Simulation summary

compound; symmetry; system; method; remark; result
tetragonal barium titanate; -; -0.8% uniaxial strain along [001]; rigid-ion Morse (force field); doubtful; "energy relative to the unstrained cell 0.336 meV/atom; uniaxial stress, positive in tension -1.077 GPa"
GeSi3O8; #5; -1.5% biaxial strain in the (001) plane; rigid-ion Morse (force field); -; "energy relative to the unstrained cell 0.925 meV/atom; mean in-plane stress, positive in tension -0.745 GPa"
HfZr2TiSi4; #6; +2.4% biaxial strain in the (100) plane; MACE-MPA-0 (machine-learned potential); -; "energy relative to the unstrained cell 19.11 meV/atom; mean in-plane stress, positive in tension 7.080 GPa"
SiGe; #166; -2% biaxial strain in the (0001) plane; GGA-PBE; -; "energy relative to the unstrained cell 10.57 meV/atom; mean in-plane stress, positive in tension -3.949 GPa"
TiRu3O8; #12; -3% uniaxial strain along [001]; GFN1-xTB (tight binding); -; "energy relative to the unstrained cell 2.517 meV/atom; uniaxial stress, positive in tension -3.605 GPa"
MgZn3O4; #121; +3% biaxial strain in the (001) plane; rigid-ion Morse (force field); -; "energy relative to the unstrained cell 3.922 meV/atom; mean in-plane stress, positive in tension 1.608 GPa"
ZB gallium arsenide; -; -1% biaxial strain in the (001) plane; bond-order (force field); -; "energy relative to the unstrained cell 1.768 meV/atom; mean in-plane stress, positive in tension -1.256 GPa"
AgCuAu2Sn2; #63; -1.2% biaxial strain in the (001) plane; GGA-PBEsol; doubtful; energy relative to the unstrained cell 2.724 meV/atom
alpha-quartz silica; -; +2% uniaxial strain along [0001]; non-SCC DFTB (tight binding); -; "energy relative to the unstrained cell 1.026 meV/atom; uniaxial stress, positive in tension 1.339 GPa"
Ga4P2AsSb; #25; -1% biaxial strain in the (100) plane; GFN1-xTB (tight binding); -; "energy relative to the unstrained cell 1.942 meV/atom; mean in-plane stress, positive in tension -1.293 GPa"
BiSbSeTe2; #12; -1.5% biaxial strain in the (100) plane; PBE+D3(BJ); -; "energy relative to the unstrained cell 3.461 meV/atom; mean in-plane stress, positive in tension -1.142 GPa"
GST (Ge2Sb2Te5); #8; +2.4% uniaxial strain along [001], other dimensions held; GGA-PBEsol; -; "energy relative to the unstrained cell 3.997 meV/atom; uniaxial stress, positive in tension 1.685 GPa"
hafnium diselenide (HfSe2); -; nanosheet, +0.8% uniaxial strain in its plane, at right angles to a shortest lattice vector; GGA-PBE; -; "energy relative to the unstrained cell 0.578 meV/atom; uniaxial stress, positive in tension 0.559 N/m"
novgorodovaite (CaCH2O3Cl); -; +2% biaxial strain in the (001) plane; SevenNet-l3i5 (machine-learned potential); -; "energy relative to the unstrained cell 3.435 meV/atom; mean in-plane stress, positive in tension 2.182 GPa"
Ba4FeNiO8; Pc; +2.25% biaxial strain in the (001) plane; CHGNet 0.3.0 (machine-learned potential); -; "energy relative to the unstrained cell 3.829 meV/atom; mean in-plane stress, positive in tension 1.558 GPa"
Ga4AlAsPSb3; #8; +3% uniaxial strain along [001]; PBE+D4; doubtful: it includes the strain energy of another functional's geometry; energy relative to the unstrained cell 13.44 meV/atom
VNb2TaO8; Cmm2; -0.5% biaxial strain in the (001) plane; PET-OMat-S (machine-learned potential); -; "energy relative to the unstrained cell 0.575 meV/atom; mean in-plane stress, positive in tension -1.527 GPa"
In2GaP2Sb; #156; +4.5% shear strain between [0001] and [11-20]; PET-MAD-S 1.6+D3(BJ) (machine-learned potential); -; "energy relative to the unstrained cell 3.886 meV/atom; shear stress 1.082 GPa"
Bi2Sb2Se3Te3; #160; -3% biaxial strain in the (0001) plane; PBE+D3(BJ); -; "energy relative to the unstrained cell 13.82 meV/atom; mean in-plane stress, positive in tension -2.552 GPa"
ScInN2; R-3m; -1.5% uniaxial strain along [0001]; DFT-LDA; -; "energy relative to the unstrained cell 2.696 meV/atom; uniaxial stress, positive in tension -4.908 GPa"
HfZr3C3N; R3m; +0.8% biaxial strain in the (11-20) plane; PET-OMat-S (machine-learned potential); -; "energy relative to the unstrained cell 2.397 meV/atom; mean in-plane stress, positive in tension 3.755 GPa"
ZrSi5N8; Pm; +1.5% biaxial strain in the (010) plane; GGA-PBE; -; "energy relative to the unstrained cell 7.139 meV/atom; mean in-plane stress, positive in tension 6.595 GPa"
In3AlAs4; #160; +0.75% biaxial strain in the (0001) plane; GGA-PBE; -; "energy relative to the unstrained cell 1.086 meV/atom; mean in-plane stress, positive in tension 0.824 GPa"
rocksalt potassium chloride; #225; -3.6% biaxial strain in the (001) plane; GGA-PBEsol; -; "energy relative to the unstrained cell 13.18 meV/atom; mean in-plane stress, positive in tension -2.192 GPa"
Ta3NbC4; #221; +2.4% biaxial strain in the (001) plane; r²SCAN; doubtful: it includes the strain energy of another functional's geometry; energy relative to the unstrained cell 27.52 meV/atom
SrLaGaO4; I4mm; -0.5% biaxial strain in the (100) plane; PET-MAD-S 1.6 (machine-learned potential); -; "energy relative to the unstrained cell 0.572 meV/atom; mean in-plane stress, positive in tension -1.402 GPa"
HfZrSe4; #11; -3% uniaxial strain along [100]; SevenNet-l3i5 (machine-learned potential); -; "energy relative to the unstrained cell 4.064 meV/atom; uniaxial stress, positive in tension -1.830 GPa"
trigonal indium sulfide; #164; -2% biaxial strain in the (0001) plane; PBE+D3(BJ); -; "energy relative to the unstrained cell 8.225 meV/atom; mean in-plane stress, positive in tension -2.946 GPa"
LaCuOS; P4/nmm; -1.5% uniaxial strain along [110]; WC; -; "energy relative to the unstrained cell 1.516 meV/atom; uniaxial stress, positive in tension -1.969 GPa"
FeMnSSe; #160; +2.4% biaxial strain in the (10-10) plane; MACE-MPA-0 (machine-learned potential); -; "energy relative to the unstrained cell 6.179 meV/atom; mean in-plane stress, positive in tension 2.356 GPa"
lithium metatitanate (Li2TiO3); #71; +3.38% shear strain between [001] and [100]; PET-MAD-S 1.6 (machine-learned potential); -; "energy relative to the unstrained cell 0.701 meV/atom; shear stress 0.831 GPa"
Ba2ZnN2; #139; -3% biaxial strain in the (100) plane, other dimensions held; DFT-LDA; -; "energy relative to the unstrained cell 20.76 meV/atom; mean in-plane stress, positive in tension -5.533 GPa"